{"formula": "AlCV2 MAX phase", "xc": "r2SCAN+rVV10", "density of states N(E) averaged over approximately EF ± 0.4 eV [states/eV per atom]": 0.540}